r2SCAN meta-GGA run on NiInSn₂ in Cmce, (100) slab, slab: large finished: COOH adsorption energy (r2SCAN) = -0.19 eV
r2SCAN meta-GGA run on CoSeS in P213, (100) surface, slab: large finished: COOH adsorption energy (r2SCAN) = -0.59 eV, HCOO adsorption energy (r2SCAN) = -0.90 eV, adsorption energy of COOH relative to that of HCOO at the r²SCAN level = 0.31 eV
r2SCAN meta-GGA run on NiAu₂In₆ in P3̄m1, (0001) slab, slab: large finished: COOH adsorption energy (r2SCAN) = -0.33 eV, HCOO adsorption energy (r2SCAN) = -1.38 eV, adsorption energy of COOH relative to that of HCOO at the r²SCAN level = 1.060 eV
r2SCAN meta-GGA run on NiSeS in Imma, (110) slab, slab: large finished: COOH adsorption energy (r2SCAN) = -0.57 eV, HCOO adsorption energy (r2SCAN) = -0.52 eV, adsorption energy of COOH relative to that of HCOO at the r²SCAN level = -0.05 eV